Simulation summary

hafnium atom replacing tungsten next to a missing selenium atom in a free-standing 2H-WSe$_{2}$ monolayer by HSE06 (remark: not checked against measurements) → binding energy (positive if they attract) (between neutral defects) 0.17 eV
orthorhombic intermetallic ZrAl (space group Cmcm), Zr on Al's site paired with one Al vacancy by RPBE (remark: not checked against measurements) → binding energy (positive if they attract) (Al vacancy and Zr on Al's site) 0.34 eV
cubic intermetallic Mo$_{3}$Al (space group Pm$\bar{3}$n), Mo on Al's site paired with one Al vacancy by r2SCAN (remark: not checked against measurements) → binding energy (positive if they attract) (Al vacancy and Mo on Al's site) 0.02 eV
tetragonal platinum silicide Pt$_{2}$Si (space group I4/mmm), Si on Pt's site paired with one Pt vacancy by PBEsol (remark: not checked against measurements) → binding energy (positive if they attract) (Pt vacancy and Si on Pt's site) 0.40 eV
niobium substituting for tungsten next to one hydrogen adatom in free-standing monolayer 2H-WS$_{2}$ by rev-vdW-DF2 (remark: the same atoms are lower as another defect; not checked against measurements) → binding energy (positive if they attract) (between neutral defects) 1.56 eV
orthorhombic intermetallic Al$_{3}$Ni (space group Pnma), Al on Ni's site paired with one Ni vacancy by r2SCAN (remark: not checked against measurements) → binding energy (positive if they attract) (Ni vacancy and Al on Ni's site) 0.09 eV
Ir on Pt's site beside a vacancy of Se in free-standing monolayer 1T-PtSe2 by r²SCAN+rVV10 (remark: depends on the cell's size; not checked against measurements) → binding energy (positive if they attract) (between neutral defects) 0.29 eV
chromium substituting for molybdenum next to one hydrogen adatom in free-standing monolayer 2H-MoS$_{2}$ by rev-vdW-DF2 (remark: not checked against measurements) → binding energy (positive if they attract) (between neutral defects) 0.55 eV
Al3Nb (space group I4/mmm), Nb on Al's site paired with one Al vacancy, D022 structure by RPBE (remark: not checked against measurements; uses lower magnetic states in which it wasn't relaxed) → binding energy (positive if they attract) (Al vacancy and Nb on Al's site) 0.34 eV
tetragonal intermetallic Al$_{3}$Ti (space group I4/mmm), Al-Ti divacancy, D022 structure by PBEsol (remark: not checked against measurements) → binding energy (positive if they attract) (Al vacancy and Ti vacancy) 0.36 eV
orthorhombic titanium silicide TiSi (space group Pnma), Ti-Si divacancy by RPBE (remark: not checked against measurements) → binding energy (positive if they attract) (Si vacancy and Ti vacancy) 0.79 eV
tetragonal molybdenum silicide Mo$_{5}$Si$_{3}$ (space group I4/mcm), Mo on Si's site paired with one Si vacancy by RPBE (remark: not checked against measurements) → binding energy (positive if they attract) (Si vacancy and Mo on Si's site) 0.06 eV
cubic intermetallic Al$_{2}$Lu (space group Fd$\bar{3}$m), Lu on Al's site paired with one Al vacancy by PBEsol (remark: not checked against measurements) → binding energy (positive if they attract) (Al vacancy and Lu on Al's site) 0.36 eV
tetragonal intermetallic Al$_{3}$Ta (space group I4/mmm), Al on Ta's site paired with one Ta vacancy, D022 structure by r2SCAN (remark: not checked against measurements) → binding energy (positive if they attract) (Ta vacancy and Al on Ta's site) 0.16 eV
orthorhombic ruthenium silicide Ru$_{2}$Si (space group Pnma), Si vacancy by r2SCAN (remark: not checked against measurements; its lowest form is Ru vacancy plus Ru on Si's site) → binding energy (positive if they attract) (Ru vacancy and Ru on Si's site) 0.31 eV
Ni2Al3 (space group P-3m1), Ni-Al divacancy by r2SCAN (remark: not checked against measurements) → binding energy (positive if they attract) (Al vacancy and Ni vacancy) 0.70 eV